Calculated properties

| Compound | Case | Functional | Remark | Result |
|---|---|---|---|---|
| SiI4 adsorbed on bare cubic TaN(100), distorted | coverage 0.65 per nm², intact | r2SCAN+rVV10 | partly dissociated, with a bond stretched by over 18%; the thin slab distorts; the surface is metastable, as it has a lower form; at best metastable, as a reacted form is lower in r2SCAN+rVV10 | length of the shortest adsorbate-to-surface I-Ta bond 2.90 Å; length of the shortest adsorbate-to-surface Si-N bond 1.82 Å; largest change in iodine-silicon bond length on adsorption 0.522 Å |
| SiHI2 adsorbate on the Si termination of TaSi2(10-12) with an existing N(CH3)2 adlayer (3.9 N(CH3)2 nm⁻²) | supercell area of 1.53 nm² | rev-vdW-DF2 | the layer rearranges into a higher form than its reference, and a lower one may exist | d(I_ads–Ta_surf), shortest 3.03 Å; d(Si_ads–Ta_surf), shortest 2.57 Å; shortest bond from adsorbate Si to surface Si 2.72 Å; largest I-Si bond length inside the adsorbate 2.81 Å; length of the Si–H bond in the adsorbed state 1.51 Å |